Simulation summary

Na$_2$O [P4$_2$/mnm] / DFT-LDA (remark: doubtful) / hole mass (harmonic mean over directions) 1.193 m_e
Ga3Al3Sb2PAs3 [Cm], +1.5% uniaxial strain along [100] / optB88-vdW / hole mass (harmonic mean over directions) 0.166 m_e
AgC$_2$N$_3$ [Pnma], (100) biaxial strain, ε$_∥$ = +2.4%, ε$_⊥$ = 0 / r²SCAN (remark: doubtful) / hole mass (harmonic mean over directions) 1.233 m_e
SrNb$_2$Se$_6$ [P$\bar{3}$1m] / DFT-LDA / hole mass (harmonic mean over directions) 0.387 m_e
monoclinic strontium gold sulfide SrAuS₂ [C2/m] / MGGAC (remark: doubtful) / hole mass (harmonic mean over directions) 0.906 m_e
Al3Si5N9O [Pbcm] / r²SCAN / hole mass (harmonic mean over directions) 1.308 m_e
Y3AsO6 [R-3] / r2SCAN+rVV10 (remark: doubtful) / hole mass (harmonic mean over directions) 2.442 m_e
ordered Mg$_{0.25}$Cd$_{0.75}$Te$_{0.25}$Se$_{0.75}$ [R3m] / GGA-PBEsol / hole mass (harmonic mean over directions) 0.236 m_e / shear modulus (Hill average) 14.37 GPa / Young's modulus (Hill average) 39.16 GPa / elastic constant C11 70.96 GPa / elastic constant C12 37.80 GPa
CsHgGaF$_6$ [P312], shear strain of +1.5% between the [11$\bar{2}$0] and [1$\bar{1}$00] directions / r²SCAN (remark: doubtful: two programs disagree under PBEsol) / hole mass (harmonic mean over directions) 8.952 m_e
Ga$_2$AlSb$_2$As [C222$_1$] / GGA-PBEsol / hole mass (harmonic mean over directions) 0.080 m_e / shear modulus (Hill average) 33.60 GPa / Young's modulus (Hill average) 84.37 GPa / Poisson's ratio (Hill average) 0.255 / Vickers hardness (empirical estimate) 5.074 GPa
y-Y$_2$Si$_2$O$_7$ / mBJ (remark: doubtful) / hole mass (harmonic mean over directions) 5.518 m_e
K$_2$CuC$_2$O$_6$ [Fdd2], at 3 GPa / GGA-PBEsol (remark: doubtful: the result may have an error that comes from the set-up or the analysis) / hole mass (harmonic mean over directions) 5.938 m_e
Ag$_4$HF$_3$ [Pm$\bar{3}$m] / r²SCAN / hole mass (harmonic mean over directions) 0.641 m_e
GaVO$_4$ [Cmmm] / LDA (VWN) / hole mass (harmonic mean over directions) 1.804 m_e
Al4As3Sb [R3m] / r2SCAN+rVV10 / hole mass (harmonic mean over directions) 0.275 m_e
anatase (TiO$_2$), shear strain of +1.12% between the [001] and [100] directions / GGA-PBEsol / hole mass (harmonic mean over directions) 1.420 m_e / energy relative to the unstrained cell 0.206 meV/atom / shear stress 0.525 GPa; vs measured: unstrained TiO2 (anatase, I41/amd): hole mass 0.8 m_e
Tl$_2$PdF$_3$Br [Amm2], shear strain of +2.25% between the [001] and [100] directions / vdW-DF-cx (remark: doubtful) / hole mass (harmonic mean over directions) 2.233 m_e
Pr$_2$Zr$_2$O$_5$S$_2$ [I4/mmm] / r²SCAN (remark: doubtful) / hole mass (harmonic mean over directions) 3.778 m_e
Cs$_3$NbO$_4$ [I$\bar{4}$2m], lattice parameters set to Rb$_3$NbO$_4$ values / r²SCAN / hole mass (harmonic mean over directions) 1.961 m_e
Al6SbAs5 [R3] / r²SCAN / hole mass (harmonic mean over directions) 0.319 m_e / shear modulus (Hill average) 41.43 GPa / Young's modulus (Hill average) 104.2 GPa / elastic constant C11 132.8 GPa / elastic constant C12 47.97 GPa
Ga2B2N3P [R3m] / r²SCAN / hole mass (harmonic mean over directions) 0.378 m_e
SrSc2O4 [C2/m] / r2SCAN+D3(BJ) (remark: doubtful) / hole mass (harmonic mean over directions) 3.094 m_e
C14H12N2O4 [P-1] / r2SCAN+D3(BJ) (remark: doubtful) / hole mass (harmonic mean over directions) 3.736 m_e
AgScTeS [I2$_1$2$_1$2$_1$] / r²SCAN (remark: doubtful) / hole mass (harmonic mean over directions) 1.481 m_e